First-principles data

r2SCAN meta-GGA run on Y3RuO6 (yttrium ruthenium oxide) (No. 148) finished: mean phonon frequency (Y) = 192 cm-1, mean phonon frequency (Ru) = 244 cm-1, mean phonon frequency (O) = 415 cm-1
r2SCAN meta-GGA run on SrCa3Ti4O12 (strontium calcium titanium oxide) (No. 6) finished: mean phonon frequency (Sr) = 151 cm-1, mean phonon frequency (Ca) = 190 cm-1, mean phonon frequency (Ti) = 299 cm-1, mean phonon frequency (O) = 405 cm-1